Simulation summary

| formula | symmetry | system | functional | longest distance from F to its first shell of neighbours [Å] | change in volume [%] |
|---|---|---|---|---|---|
| AsPO2F6 | P-1 | at 8 GPa | r2SCAN+D3(BJ) | 1.725 | -19.40 |
| IF3 | Cmc21 | at 1 GPa | rVV10 | 2.523 | -5.210 |
| EuMnSbF | Pmmn, orthorhombic | at 1.5 GPa | PBEsol | 2.477 | -2.454 |
| Ca5B3O9F | Cm | at 6 GPa | r²SCAN | 2.378 | -5.392 |